## TaW4 (100) surface [I4/m, tetragonal], 7.1 Å thick
GGA-PBEsol results
electronic density of states near the Fermi level (within about 0.2 eV): 0.805 states/eV per atom

## Au3In5Sb (010) surface [Imm2, orthorhombic], 7.0 Å thick
HSE results
electronic density of states near the Fermi level (within about 0.2 eV): 0.354 states/eV per atom

## V4SnC2Se (11-20) surface [P-6m2, hexagonal], 7.7 Å thick
HSE results
electronic density of states near the Fermi level (within about 0.2 eV): 0.323 states/eV per atom

## TaCo2B4 [Immm], (001) surface, 12.4 Å film
r²SCAN results
electronic density of states near the Fermi level (within about 0.2 eV): 0.448 states/eV per atom

## YScPd2 (110) surface [Fm-3m, cubic], 9.5 Å thick
vdW-DF3-opt1 results
electronic density of states near the Fermi level (within about 0.2 eV): 0.734 states/eV per atom

## Ti2Al5 (100) surface [C2/m, monoclinic], 17.0 Å thick
HSE results
electronic density of states near the Fermi level (within about 0.2 eV): 0.499 states/eV per atom

## YCu2As2 (11-20) surface [P-3m1, trigonal], 8.1 Å thick
GGA-PBEsol results
electronic density of states near the Fermi level (within about 0.2 eV): 0.482 states/eV per atom

## Mg3RhPt2In3 [P-62m], (10-10) surface, 20.0 Å film
LDA results
electronic density of states near the Fermi level (within about 0.2 eV): 0.470 states/eV per atom

## Ti3InN [C2/m, monoclinic]
r²SCAN results
electronic density of states near the Fermi level (within about 0.2 eV): 0.616 states/eV per atom

## Ca4YIn5 (110) surface [P4/mmm, tetragonal], 5.4 Å thick
HSE results
electronic density of states near the Fermi level (within about 0.2 eV): 0.690 states/eV per atom

## iron (11-20) surface [P6/mmm, hexagonal], 3.8 Å thick
PBEsol+SOC results
electronic density of states near the Fermi level (within about 0.2 eV): 1.347 states/eV per atom
largest local spin magnetic moment μ_spin: 2.634 Bohr magnetons
maximum absolute local orbital moment: 0.059 Bohr magnetons

## Sr2NiH5 (100) surface [I4mm, tetragonal], 5.2 Å thick
r²SCAN results
electronic density of states near the Fermi level (within about 0.2 eV): 0.350 states/eV per atom